Computed values

InGaZnO4 with an amorphous structure, Ga atom (neighbours O at 1.84, 1.84 and 1.87 Å; nearest metal Zn at 2.85 Å; 1.67 Å from the defect) with the most spin in its sphere at an O vacancy (charge +1; the missing O was bonded to 1 In, 1 Ga and 1 Zn; nearest metals Ga at 1.7 Å, Zn at 2.1 Å, In at 2.2 Å, Zn at 2.8 Å and Zn at 3.0 Å) | HSE06 on r2SCAN geometries (remark: not checked against measurements; a learned potential made the glass; this method's Ga and In couplings were 30 to 70% too small in two measured radicals; the isotropic part lacks core polarization; this form is never the stable one in HSE06) | a_iso for ⁶⁹Ga: 1646 MHz | ⁶⁹Ga principal HFCC (smallest in magnitude): 1577 MHz | principal ⁶⁹Ga HFCC (middle in magnitude): 1578 MHz | ⁶⁹Ga hyperfine tensor eigenvalue of greatest magnitude: 1784 MHz
amorphous Ga2O3, Ga atom (neighbours O at 1.88, 1.88, 1.96 and 2.34 Å; H at 1.55 Å; nearest metal Ga at 2.99 Å; 1.55 Å from the defect) at an O vacancy holding one H (charge 0; as H on metal; the missing O was bonded to 3 Ga; nearest metals Ga at 1.7 Å, Ga at 1.9 Å, Ga at 2.5 Å, Ga at 3.3 Å and Ga at 3.3 Å) | LAK on r2SCAN geometries (remark: not checked against measurements; a learned potential made the glass; the isotropic part lacks core polarization; this form is never the stable one in HSE06) | a_iso for ⁶⁹Ga: 340 MHz | ⁶⁹Ga principal HFCC (smallest in magnitude): 324 MHz | principal ⁶⁹Ga HFCC (middle in magnitude): 326 MHz | ⁶⁹Ga hyperfine tensor eigenvalue of greatest magnitude: 370 MHz
a-InGaZnO (In:Ga:Zn = 1:3:2), Ga atom (neighbours O at 1.83, 1.86, 1.88 and 1.93 Å; nearest metal Zn at 2.79 Å; 3.61 Å from the defect) at interstitial H (charge 0; as H on metal; nearest metals Zn at 1.7 Å, Ga at 2.8 Å, Ga at 2.8 Å, Zn at 3.0 Å and Zn at 3.1 Å) | LAK on r2SCAN geometries (remark: a learned potential made the glass; the structure isn't a minimum in HSE06; the isotropic part lacks core polarization; this form is never the stable one in HSE06) | a_iso for ⁶⁹Ga: -38.6 MHz | ⁶⁹Ga principal HFCC (smallest in magnitude): -36.7 MHz | principal ⁶⁹Ga HFCC (middle in magnitude): -39.3 MHz | ⁶⁹Ga hyperfine tensor eigenvalue of greatest magnitude: -39.9 MHz
amorphous indium gallium oxide with an atomic In:Ga ratio of 1:5, Ga atom (neighbours O at 1.88, 1.90, 1.90, 1.99 and 2.07 Å; nearest metal Ga at 2.91 Å; 3.92 Å from the defect) at an O vacancy (charge +1; the missing O was bonded to 3 Ga; nearest metals Ga at 1.5 Å, Ga at 1.9 Å, Ga at 2.1 Å, Ga at 3.2 Å and Ga at 3.5 Å) | DFT-r2SCAN (remark: not checked against measurements; a learned potential made the glass; this method's Ga and In couplings were 30 to 70% too small in two measured radicals; the isotropic part lacks core polarization; this form is never the stable one in HSE06) | a_iso for ⁶⁹Ga: 41.5 MHz | ⁶⁹Ga principal HFCC (smallest in magnitude): 39.5 MHz | principal ⁶⁹Ga HFCC (middle in magnitude): 40.0 MHz | ⁶⁹Ga hyperfine tensor eigenvalue of greatest magnitude: 45.0 MHz
a-InGaZnO (In:Ga:Zn = 1:1:2), Ga atom (neighbours O at 1.81, 1.86 and 1.87 Å; nearest metal Ga at 2.88 Å; 1.53 Å from the defect) with the most spin in its sphere at an O vacancy (charge +1; the missing O was bonded to 2 Ga and 1 Zn; nearest metals Ga at 1.5 Å, Ga at 1.8 Å, Zn at 2.0 Å, In at 3.2 Å and Zn at 3.2 Å) | DFT-r2SCAN (remark: not checked against measurements; a learned potential made the glass; the structure isn't a minimum in HSE06; this method's Ga and In couplings were 30 to 70% too small in two measured radicals; the isotropic part lacks core polarization; this form is never the stable one in HSE06) | a_iso for ⁶⁹Ga: 1151 MHz | ⁶⁹Ga principal HFCC (smallest in magnitude): 1082 MHz | principal ⁶⁹Ga HFCC (middle in magnitude): 1083 MHz | ⁶⁹Ga hyperfine tensor eigenvalue of greatest magnitude: 1288 MHz
amorphous In-Ga-Zn oxide (In:Ga:Zn = 1:3:6), Ga atom (neighbours O at 1.79, 1.81, 1.86 and 1.92 Å; nearest metal Zn at 2.86 Å; 4.04 Å from the defect) at an O vacancy (charge +1; the missing O was bonded to 1 Ga and 3 Zn; nearest metals Ga at 1.8 Å, Zn at 1.9 Å, Zn at 2.1 Å, Zn at 2.6 Å and Zn at 3.3 Å) | DFT-r2SCAN (remark: not checked against measurements; a learned potential made the glass; this method's Ga and In couplings were 30 to 70% too small in two measured radicals; the isotropic part lacks core polarization; this form is never the stable one in HSE06) | a_iso for ⁶⁹Ga: 28.6 MHz | ⁶⁹Ga principal HFCC (smallest in magnitude): 27.0 MHz | principal ⁶⁹Ga HFCC (middle in magnitude): 27.2 MHz | ⁶⁹Ga hyperfine tensor eigenvalue of greatest magnitude: 31.6 MHz
amorphous gallium zinc oxide with an atomic Ga:Zn ratio of 2:1, Ga atom (neighbours O at 1.85, 1.85, 1.86 and 1.87 Å; nearest metal Zn at 2.82 Å; 7.81 Å from the defect) at an O vacancy holding one H (charge 0; as H on metal; the missing O was bonded to 2 Ga and 1 Zn; nearest metals Ga at 1.9 Å, Ga at 2.0 Å, Zn at 2.1 Å, Ga at 2.6 Å and Zn at 3.1 Å) | DFT-r2SCAN (remark: not checked against measurements; a learned potential made the glass; this method's Ga and In couplings were 30 to 70% too small in two measured radicals; the isotropic part lacks core polarization; this form is never the stable one in HSE06) | a_iso for ⁶⁹Ga: 92.7 MHz | ⁶⁹Ga principal HFCC (smallest in magnitude): 89.2 MHz | principal ⁶⁹Ga HFCC (middle in magnitude): 89.6 MHz | ⁶⁹Ga hyperfine tensor eigenvalue of greatest magnitude: 99.3 MHz
amorphous Ga-Zn oxide (Ga:Zn = 5:1), Ga atom (neighbours O at 1.79, 1.85, 1.85 and 2.13 Å; nearest metal Ga at 2.82 Å; 2.05 Å from the defect) at an O vacancy (charge +1; the missing O was bonded to 2 Ga and 2 Zn; nearest metals Ga at 2.0 Å, Ga at 2.1 Å, Zn at 2.5 Å, Zn at 2.7 Å and Ga at 3.1 Å) | LAK on r2SCAN geometries (remark: not checked against measurements; a learned potential made the glass; the isotropic part lacks core polarization; this form is never the stable one in HSE06) | a_iso for ⁶⁹Ga: 99.0 MHz | ⁶⁹Ga principal HFCC (smallest in magnitude): 97.0 MHz | principal ⁶⁹Ga HFCC (middle in magnitude): 97.0 MHz | ⁶⁹Ga hyperfine tensor eigenvalue of greatest magnitude: 104 MHz
amorphous gallium zinc oxide with an atomic Ga:Zn ratio of 1:1, Ga atom (neighbours O at 1.80, 1.84 and 1.86 Å; nearest metal Zn at 2.84 Å; 2.02 Å from the defect) with the most spin in its sphere at an O vacancy (charge +1; the missing O was bonded to 2 Ga and 2 Zn; nearest metals Zn at 1.9 Å, Ga at 2.0 Å, Ga at 2.5 Å, Zn at 2.6 Å and Zn at 3.1 Å) | LAK on r2SCAN geometries (remark: not checked against measurements; a learned potential made the glass; the isotropic part lacks core polarization; this form is never the stable one in HSE06) | a_iso for ⁶⁹Ga: 794 MHz | ⁶⁹Ga principal HFCC (smallest in magnitude): 738 MHz | principal ⁶⁹Ga HFCC (middle in magnitude): 744 MHz | ⁶⁹Ga hyperfine tensor eigenvalue of greatest magnitude: 902 MHz
a-InGaZnO (In:Ga:Zn = 1:4:1), Ga atom (neighbours O at 1.85, 1.86 and 1.88 Å; nearest metal Ga at 2.92 Å; 1.64 Å from the defect) with the most spin in its sphere at an O vacancy (charge +1; the missing O was bonded to 3 Ga; nearest metals Ga at 1.6 Å, Ga at 1.8 Å, Ga at 2.4 Å, Ga at 3.6 Å and Ga at 3.7 Å) | HSE06 on r2SCAN geometries (remark: not checked against measurements; a learned potential made the glass; this method's Ga and In couplings were 30 to 70% too small in two measured radicals; the isotropic part lacks core polarization; this form is never the stable one in HSE06) | a_iso for ⁶⁹Ga: 1349 MHz | ⁶⁹Ga principal HFCC (smallest in magnitude): 1286 MHz | principal ⁶⁹Ga HFCC (middle in magnitude): 1290 MHz | ⁶⁹Ga hyperfine tensor eigenvalue of greatest magnitude: 1470 MHz